| formula | space group | case | functional | remark | log10 of the diffusion coefficient in m²/s at 100 °C | log10 of the diffusion coefficient in m²/s at 400 °C | log10 of the diffusion coefficient in m²/s at 800 °C | diffusion activation energy Q (from the slope of the Arrhenius plot at 400 °C) [eV] | log₁₀ of the diffusivity prefactor in m²/s at 400 °C |
|---|---|---|---|---|---|---|---|---|---|
| C1 Ta2 | P-3m1, trigonal | F_i diffusion, in the slowest direction, along [001] | RPBE + harmonic transition-state theory on rescaled r2SCAN geometries and vibrations | not checked against measurements; one saddle of the network is mostly a move of host atoms, with an assumed prefactor | -72.2 | -42.3 | -28.5 | 4.96 | -5.1 |
| Al3 Ni2 | P-3m1, trigonal | Br_i diffusion, at rest Br takes a site of Ni and pushes that atom out, in the fastest direction, within the (001) plane | r2SCAN + harmonic transition-state theory | not checked against measurements; the lowest interstitial has a host atom off its site, which may take a high barrier to reach; one saddle of the network is mostly a move of host atoms, with an assumed prefactor; most of the impurity would be trapped at vacancies, so a measured diffusivity would be lower; reaching this path from the most stable site may cost more | -21.1 | -14.9 | -12.1 | 1.03 | -7.2 |